r2SCAN gives an O atom (bonded to 4 Zn; 3.26 Å from the defect) at an O vacancy holding one H (charge -1; as H on metal; the missing O was bonded to 4 Zn; nearest metals Zn at 1.1 Å, Zn at 1.6 Å, Zn at 2.2 Å, Zn at 3.2 Å and Zn at 3.3 Å) in amorphous In-Ga-Zn-O (In:Ga:Zn = 1:1:4) (remark: not checked against measurements; a learned potential made the glass; metals trap two of the electrons, and in HSE06 such forms are almost never as stable as charge +1; includes a lasting rearrangement of the glass; without the cell's charged background, about 0.2 eV higher per unit of positive charge; with the core hole its sign may differ) an O 1s binding energy shift without final-state effects, relative to the O average in the defect-free film of 0.26 eV and an initial-state chemical shift of the O 1s XPS binding energy from the same atom's defect-free value of -0.02 eV.
r2SCAN predicts that an O atom (bonded to 2 In and 1 Ga; 3.94 Å from the defect) at an O vacancy holding two H (charge +2; as one H on metal and a hydroxyl; the missing O was bonded to 3 In; nearest metals In at 2.0 Å, In at 2.1 Å, In at 2.3 Å, Zn at 3.1 Å and In at 3.2 Å) in am-InGaZnO$_4$ (remark: not checked against measurements; a learned potential made the glass; without the cell's charged background, about 0.2 eV higher per unit of positive charge; with the core hole its sign may differ) has an O 1s binding energy shift without final-state effects, relative to the O average in the defect-free film of -0.08 eV and an initial-state chemical shift of the O 1s XPS binding energy from the same atom's defect-free value of -0.10 eV.
r2SCAN gives an O atom (neighbours In at 2.03 Å (which has 6 O), In at 2.06 Å (4 O), In at 2.39 Å (6 O), In at 2.42 Å (6 O); 2.51 Å from the defect) at an O vacancy holding two H (charge 0; as two H on metals; the missing O was bonded to 3 In; nearest metals In at 1.9 Å, In at 2.1 Å, In at 2.1 Å, In at 3.7 Å and In at 3.7 Å) in a-In-Ga-O (cation ratio In:Ga = 3:1) (remark: not checked against measurements; a learned potential made the glass; with the core hole its sign may differ) an O 1s binding energy shift without final-state effects, relative to the O average in the defect-free film of -0.17 eV and an initial-state chemical shift of the O 1s XPS binding energy from the same atom's defect-free value of 0.36 eV.
r2SCAN gives an O atom (bonded to 2 In, 1 Ga and 1 Zn; 3.30 Å from the defect) at an O vacancy holding two H (charge +2; as one H on metal and a hydroxyl; the missing O was bonded to 4 In; nearest metals In at 2.1 Å, In at 2.3 Å, In at 2.6 Å, In at 2.6 Å and In at 3.3 Å) in amorphous In-Ga-Zn-O (In:Ga:Zn = 4:2:3) (remark: not checked against measurements; a learned potential made the glass; without the cell's charged background, about 0.2 eV higher per unit of positive charge; with the core hole its sign may differ) an O 1s binding energy shift without final-state effects, relative to the O average in the defect-free film of 0.35 eV and an initial-state chemical shift of the O 1s XPS binding energy from the same atom's defect-free value of -0.05 eV.
r2SCAN predicts that an O atom (bonded to 2 In and 1 Zn; 3.65 Å from the defect) at interstitial H (charge +1; as a hydroxyl; nearest metals In at 2.7 Å, In at 2.7 Å, In at 2.8 Å, In at 2.8 Å and In at 2.9 Å) in amorphous In-Ga-Zn-O (In:Ga:Zn = 10:1:1) (remark: not checked against measurements; a learned potential made the glass; without the cell's charged background, about 0.2 eV higher per unit of positive charge; with the core hole its sign may differ) has an O 1s binding energy shift without final-state effects, relative to the O average in the defect-free film of -0.41 eV and an initial-state chemical shift of the O 1s XPS binding energy from the same atom's defect-free value of 0.06 eV.
r2SCAN predicts that an O atom (bonded to 1 In and 2 Ga; 3.01 Å from the defect) at an O vacancy holding one H (charge +1; as H on metal; the missing O was bonded to 3 In and 1 Ga; nearest metals Ga at 1.9 Å, In at 2.2 Å, In at 2.5 Å, In at 2.8 Å and In at 3.2 Å) in a-In-Ga-O (cation ratio In:Ga = 1:1) (remark: not checked against measurements; a learned potential made the glass; without the cell's charged background, about 0.2 eV higher per unit of positive charge; with the core hole its sign may differ) has an O 1s binding energy shift without final-state effects, relative to the O average in the defect-free film of -0.34 eV and an initial-state chemical shift of the O 1s XPS binding energy from the same atom's defect-free value of 0.07 eV.
r2SCAN predicts that an O atom (bonded to 4 In; 3.18 Å from the defect) at an O vacancy (charge 0; the missing O was bonded to 4 In; nearest metals In at 1.9 Å, In at 2.1 Å, In at 2.2 Å, In at 2.6 Å and In at 3.6 Å) in a-In-Ga-O (cation ratio In:Ga = 2:1) (remark: not checked against measurements; a learned potential made the glass; it may ionize in a larger cell; with the core hole its sign may differ) has an O 1s binding energy shift without final-state effects, relative to the O average in the defect-free film of 0.47 eV and an initial-state chemical shift of the O 1s XPS binding energy from the same atom's defect-free value of -0.04 eV.
r2SCAN predicts that an O atom (bonded to 1 In, 1 Ga and 2 Zn; 3.50 Å from the defect) at an O vacancy (charge +2; the missing O was bonded to 1 In and 3 Zn; nearest metals Zn at 2.0 Å, In at 2.3 Å, Zn at 2.4 Å, Zn at 2.5 Å and In at 3.6 Å) in amorphous In-Ga-Zn-O (In:Ga:Zn = 5:1:6) (remark: not checked against measurements; a learned potential made the glass; without the cell's charged background, about 0.2 eV higher per unit of positive charge; with the core hole its sign may differ) has an O 1s binding energy shift without final-state effects, relative to the O average in the defect-free film of 0.36 eV and an initial-state chemical shift of the O 1s XPS binding energy from the same atom's defect-free value of 0.17 eV.
r2SCAN gives an O atom (bonded to 3 Ga; to 4 Ga without the defect; 3.66 Å from the defect) at an O vacancy (charge +2; the missing O was bonded to 2 Ga; nearest metals Ga at 2.4 Å, Ga at 2.7 Å, Ga at 3.0 Å, Ga at 3.3 Å and Ga at 3.5 Å) in amorphous Ga2O3 (remark: not checked against measurements; a learned potential made the glass; without the cell's charged background, about 0.2 eV higher per unit of positive charge; with the core hole its sign may differ) an O 1s binding energy shift without final-state effects, relative to the O average in the defect-free film of 0.03 eV and an initial-state chemical shift of the O 1s XPS binding energy from the same atom's defect-free value of -0.17 eV.
r2SCAN predicts that an O atom (bonded to 2 Ga and 1 Zn; 2.84 Å from the defect) at interstitial H (charge +1; as a hydroxyl; nearest metals Zn at 2.2 Å, Zn at 2.4 Å, Ga at 2.4 Å, Zn at 2.5 Å and Zn at 2.5 Å) in amorphous In-Ga-Zn-O (In:Ga:Zn = 1:3:2) (remark: not checked against measurements; a learned potential made the glass; without the cell's charged background, about 0.2 eV higher per unit of positive charge; with the core hole its sign may differ) has an O 1s binding energy shift without final-state effects, relative to the O average in the defect-free film of 0.26 eV and an initial-state chemical shift of the O 1s XPS binding energy from the same atom's defect-free value of -0.09 eV.
r2SCAN predicts that an O atom (bonded to 2 In and 2 Zn; 3.55 Å from the defect) at an O vacancy holding one H (charge +1; as H on metal; the missing O was bonded to 3 In and 1 Ga; nearest metals Ga at 1.8 Å, In at 2.4 Å, In at 2.5 Å, In at 2.5 Å and Ga at 3.6 Å) in amorphous In-Ga-Zn-O (In:Ga:Zn = 2:1:2) (remark: not checked against measurements; a learned potential made the glass; without the cell's charged background, about 0.2 eV higher per unit of positive charge; with the core hole its sign may differ) has an O 1s binding energy shift without final-state effects, relative to the O average in the defect-free film of 0.29 eV and an initial-state chemical shift of the O 1s XPS binding energy from the same atom's defect-free value of 0.16 eV.
r2SCAN gives an O atom (bonded to 3 In and 1 Ga; 2.60 Å from the defect) at an O vacancy holding two H (charge 0; as two H on metals; the missing O was bonded to 3 In; nearest metals In at 2.1 Å, In at 2.1 Å, In at 2.1 Å, Ga at 3.2 Å and Zn at 3.7 Å) in amorphous In-Ga-Zn-O (In:Ga:Zn = 1:2:1) (remark: not checked against measurements; a learned potential made the glass; with the core hole its sign may differ) an O 1s binding energy shift without final-state effects, relative to the O average in the defect-free film of 0.48 eV and an initial-state chemical shift of the O 1s XPS binding energy from the same atom's defect-free value of 0.32 eV.
r2SCAN gives an O atom (bonded to 3 Ga; 3.41 Å from the defect) at interstitial H (charge -1; as H on metal; nearest metals Ga at 1.6 Å, Ga at 2.4 Å, Ga at 2.9 Å, Ga at 3.0 Å and Zn at 3.1 Å) in a-Ga-Zn-O (cation ratio Ga:Zn = 5:1) (remark: not checked against measurements; a learned potential made the glass; usually not the lowest form at this charge; without the cell's charged background, about 0.2 eV higher per unit of positive charge; with the core hole its sign may differ) an O 1s binding energy shift without final-state effects, relative to the O average in the defect-free film of 0.25 eV and an initial-state chemical shift of the O 1s XPS binding energy from the same atom's defect-free value of -0.10 eV.
r2SCAN predicts that an O atom (bonded to 3 In and 1 Zn; 2.43 Å from the defect) at interstitial H (charge -1; as H on metal; nearest metals In at 1.8 Å, In at 2.0 Å, In at 2.8 Å, In at 3.0 Å and In at 3.4 Å) in amorphous In-Ga-Zn oxide (In:Ga:Zn = 3:1:2) (remark: not checked against measurements; a learned potential made the glass; usually not the lowest form at this charge; includes a lasting rearrangement of the glass; without the cell's charged background, about 0.2 eV higher per unit of positive charge; with the core hole its sign may differ) has an O 1s binding energy shift without final-state effects, relative to the O average in the defect-free film of 0.04 eV and an initial-state chemical shift of the O 1s XPS binding energy from the same atom's defect-free value of 0.01 eV.
r2SCAN gives an O atom (bonded to 2 In and 2 Zn; 4.00 Å from the defect) at an O vacancy holding one H (charge +1; as H on metal; the missing O was bonded to 2 Ga and 1 Zn; nearest metals Ga at 1.7 Å, Ga at 1.9 Å, Zn at 2.0 Å, In at 3.2 Å and Zn at 3.4 Å) in amorphous In-Ga-Zn-O (In:Ga:Zn = 1:1:2) (remark: not checked against measurements; a learned potential made the glass; without the cell's charged background, about 0.2 eV higher per unit of positive charge; with the core hole its sign may differ) an O 1s binding energy shift without final-state effects, relative to the O average in the defect-free film of -0.24 eV and an initial-state chemical shift of the O 1s XPS binding energy from the same atom's defect-free value of -0.02 eV.
r2SCAN predicts that an O atom (bonded to 2 In and 2 Zn; 2.97 Å from the defect) at an O vacancy holding one H (charge +1; as H on metal; the missing O was bonded to 2 In and 2 Zn; nearest metals In at 2.1 Å, Zn at 2.2 Å, In at 2.5 Å, Zn at 2.7 Å and Zn at 2.7 Å) in a-In-Zn-O (cation ratio In:Zn = 1:3) (remark: not checked against measurements; a learned potential made the glass; without the cell's charged background, about 0.2 eV higher per unit of positive charge; with the core hole its sign may differ) has an O 1s binding energy shift without final-state effects, relative to the O average in the defect-free film of 0.40 eV and an initial-state chemical shift of the O 1s XPS binding energy from the same atom's defect-free value of 0.11 eV.
r2SCAN gives an O atom (neighbours Zn at 2.08 Å (which has 4 O), In at 2.09 Å (6 O), In at 2.11 Å (5 O), In at 2.21 Å (6 O)) in amorphous In-Ga-Zn-O (In:Ga:Zn = 4:1:1) (pristine, quenched model 3) (remark: not checked against measurements; a learned potential made the glass) an O 1s binding energy shift without final-state effects, relative to the O average in the defect-free film of 0.14 eV.
r2SCAN gives an O atom (bonded to 2 Ga and 1 Zn; 3.33 Å from the defect) at an O vacancy (charge +2; the missing O was bonded to 1 In and 2 Ga; nearest metals Ga at 2.2 Å, In at 2.3 Å, Ga at 2.4 Å, Ga at 3.4 Å and Zn at 3.5 Å) in amorphous In-Ga-Zn-O (In:Ga:Zn = 2:3:1) (remark: not checked against measurements; a learned potential made the glass; without the cell's charged background, about 0.2 eV higher per unit of positive charge; with the core hole its sign may differ) an O 1s binding energy shift without final-state effects, relative to the O average in the defect-free film of -0.17 eV and an initial-state chemical shift of the O 1s XPS binding energy from the same atom's defect-free value of 0.18 eV.
r2SCAN gives an O atom (bonded to 3 Ga and 1 Zn; to 2 Ga and 1 Zn without the defect; 3.00 Å from the defect) at interstitial H (charge -1; as H on metal; nearest metals Zn at 1.6 Å, Ga at 2.4 Å, Zn at 2.8 Å, Zn at 2.9 Å and Zn at 3.0 Å) in amorphous In-Ga-Zn-O (In:Ga:Zn = 1:3:6) (remark: not checked against measurements; a learned potential made the glass; usually not the lowest form at this charge; without the cell's charged background, about 0.2 eV higher per unit of positive charge; with the core hole its sign may differ) an O 1s binding energy shift without final-state effects, relative to the O average in the defect-free film of 0.22 eV and an initial-state chemical shift of the O 1s XPS binding energy from the same atom's defect-free value of 0.18 eV.
r2SCAN gives an O atom (bonded to 3 In and 1 Zn; 3.99 Å from the defect) at interstitial H (charge -1; as H on metal; nearest metals In at 1.9 Å, In at 1.9 Å, In at 2.5 Å, In at 2.8 Å and Zn at 3.3 Å) in amorphous In-Ga-Zn-O (In:Ga:Zn = 5:1:3) (remark: not checked against measurements; a learned potential made the glass; usually not the lowest form at this charge; without the cell's charged background, about 0.2 eV higher per unit of positive charge; with the core hole its sign may differ) an O 1s binding energy shift without final-state effects, relative to the O average in the defect-free film of -0.01 eV and an initial-state chemical shift of the O 1s XPS binding energy from the same atom's defect-free value of 0.02 eV.
r2SCAN predicts that an O atom (neighbours Ga at 1.83 Å (which has 4 O), Zn at 2.05 Å (4 O), In at 2.10 Å (6 O), Ga at 2.25 Å (5 O)) in amorphous In-Ga-Zn-O (In:Ga:Zn = 2:1:1) (pristine, quenched model 6) (remark: not checked against measurements; a learned potential made the glass) has an O 1s binding energy shift without final-state effects, relative to the O average in the defect-free film of -0.13 eV.
r2SCAN predicts that an O atom (of a hydroxyl; neighbours Zn at 1.97 Å (which has 4 O), Ga at 2.18 Å (5 O), In at 2.26 Å (6 O); H at 1.009 Å; 1.01 Å from the defect) at interstitial H (charge -1; as a hydroxyl; nearest metals Ga at 2.4 Å, Zn at 2.5 Å, Zn at 2.5 Å, In at 2.5 Å and Zn at 2.6 Å) in amorphous In-Ga-Zn oxide (In:Ga:Zn = 2:1:3) (remark: not checked against measurements; a learned potential made the glass; it may ionize in a larger cell; metals trap two of the electrons, and in HSE06 such forms are almost never as stable as charge +1; includes a lasting rearrangement of the glass; without the cell's charged background, about 0.2 eV higher per unit of positive charge; with the core hole its sign may differ) has an O 1s binding energy shift without final-state effects, relative to the O average in the defect-free film of 0.37 eV and an initial-state chemical shift of the O 1s XPS binding energy from the same atom's defect-free value of 0.89 eV.